Simulation summary

DFT (LDA) gives Sr2TeI2 (P-3m1, trigonal) (ε_biax = +2% in the (0001) plane) a lowest Γ-point phonon frequency excluding acoustic modes (imaginary reported as negative) of 47.44 cm^-1.

DFT (PBEsol) gives LuRb2SbTe4 (P2/m, monoclinic) a ΔH_f of -0.91 eV atom⁻¹.